Computed values

Calculations on a Vac_V^{0} center in Al2VTi [P4/mmm] (periodic cell with 36 atoms) with rev-vdW-DF2 yield a density of states within about 0.4 eV of the Fermi level of 0.798 states/eV per atom.
Calculations on Cs2NbBr2I4 [I4/mmm] with vdW-DF-C09 yield a density of states within about 0.4 eV of the Fermi level of 0.778 states/eV per atom.
Calculations on a V_Sc^{0} center in Pd6ScLa [P4/mmm] (periodic cell with 32 atoms) with rVV10 yield a density of states within about 0.4 eV of the Fermi level of 0.707 states/eV per atom.
Calculations on Pd5Te [C2/m] with r2SCAN yield a density of states within about 0.4 eV of the Fermi level of 0.558 states/eV per atom.
With r2SCAN, we obtain for an Au_Co center (9-fold site) in ZnCoZr [P31m] (substituted fraction x = 1/9) (remark: doubtful) a density of states within about 0.4 eV of the Fermi level of 0.740 states/eV per atom.
With PBEsol, we obtain for a V_Al^{0} center (site 2 of 3) in ordered Ga0.25Al0.75P0.25Sb0.75 [R3m] (periodic cell with 32 atoms) a density of states within about 0.4 eV of the Fermi level of 0.299 states/eV per atom.
With HSE12s, we obtain for a Pb_As center (site 2 of 3) in Cu3PtSr2As4 [P-4m2] (doped with 6.25% lead) a density of states within about 0.4 eV of the Fermi level of 0.311 states/eV per atom.
Calculations on a V_Mo^{0} center (site 2 of 2) in Ir2Mo5Nb [P-4m2] (periodic cell with 32 atoms) with HSE06 yield a density of states within about 0.4 eV of the Fermi level of 0.808 states/eV per atom.
With LDA, we obtain for Nb substituting for Ta in TaS2 [R-3m] (1 in 8) a density of states within about 0.4 eV of the Fermi level of 0.471 states/eV per atom.
Calculations on AlCoFe [P3m1] with r2SCAN yield a density of states within about 0.4 eV of the Fermi level of 0.675 states/eV per atom, a spin polarisation near the Fermi level of -41.40 % and a largest spin moment on one atom of 2.828 μB.
Calculations on a Pb_Mo center in PtFe4Mo [F-43m] (substituted fraction x = 1/4) with BEEF-vdW (remark: doubtful) yield a density of states within about 0.4 eV of the Fermi level of 0.892 states/eV per atom, a spin polarisation near the Fermi level of -14.52 %, a net spin moment of the cell of 31.71 μB and a largest spin moment on one atom of 2.171 μB.
Calculations on a C_N center (site 4 of 4) in Ti2ZrN3 [P-3m1] (substituted fraction x = 1/24) with PBEsol yield a density of states within about 0.4 eV of the Fermi level of 0.371 states/eV per atom.
Calculations on a neutral Cu-on-Ga antisite (4-fold site) in La2Cu4Ga3Sn [P-4m2] (30-atom cell) with HISS yield a density of states within about 0.4 eV of the Fermi level of 0.410 states/eV per atom.
Calculations on W2MgO6 [Pmn21] with OFR2 yield a density of states within about 0.4 eV of the Fermi level of 0.337 states/eV per atom.
Calculations on a Ru_Pt^{0} center (5-fold site) in Pt3RuCa2Si4 [P-4m2] (periodic cell with 30 atoms) with HISS yield a density of states within about 0.4 eV of the Fermi level of 0.318 states/eV per atom.
With LDA, we obtain for ordered HfNbSe0.5S1.5Te2 [P1] (remark: doubtful: the average over energy may be far from the value at the Fermi level itself, and can even change the other way) a density of states within about 0.4 eV of the Fermi level of 0.493 states/eV per atom.
With r2SCAN, we obtain for a Si_As center (next to 2 Bi and 4 Sb) in BiSbAs2 [Pm] (substituted fraction x = 1/16) a density of states within about 0.4 eV of the Fermi level of 0.155 states/eV per atom.
With r²SCAN+rVV10, we obtain for a Ni_Zn center (5-fold site) in Zn3AgAu4Sr2 [C222] (substituted fraction x = 1/9) a density of states within about 0.4 eV of the Fermi level of 0.398 states/eV per atom.
Calculations on Al [P4132] with PBEsol yield a density of states within about 0.4 eV of the Fermi level of 0.393 states/eV per atom.
Calculations on MnSeF [P3m1] with r²SCAN+rVV10 yield a density of states within about 0.4 eV of the Fermi level of 0.301 states/eV per atom, a spin polarisation near the Fermi level of 97.95 % and a largest spin moment on one atom of 4.115 μB.
Calculations on a Ga_Y^{0} center in Ga3Cu4AgY2 [P-4m2] (periodic cell with 30 atoms) with BEEF-vdW yield a density of states within about 0.4 eV of the Fermi level of 0.507 states/eV per atom.
Calculations on a Nb_Ti center in ordered Zr0.5Ti0.5B2 [P6/mmm] (doped with 25% niobium) with r2SCAN yield a density of states within about 0.4 eV of the Fermi level of 0.155 states/eV per atom.
Calculations on a Vac_Mo^{0} center (site 1 of 2) in TaMo2VS8 [Pmm2] (periodic cell with 24 atoms) with BEEF-vdW yield a density of states within about 0.4 eV of the Fermi level of 0.510 states/eV per atom, a spin polarisation near the Fermi level of 4.64 %, a net spin moment of the cell of 0.809 μB and a largest spin moment on one atom of 0.421 μB.
Calculations on Y2AuZn5 [P21/m] with r²SCAN+SOC yield a density of states within about 0.4 eV of the Fermi level of 0.493 states/eV per atom.